DFT results

ordered FrBr0.4I0.6 (#12), (110) surface plane, 10.1 Å film by GGA-PBEsol => E_vac − E_VBM 5.13 eV
NiAs-type titanium monoselenide, Cu_Ti center, 1 in 18 by r2SCAN+rVV10 => average DOS within approximately ±0.4 eV of the Fermi level 0.712 states/eV per atom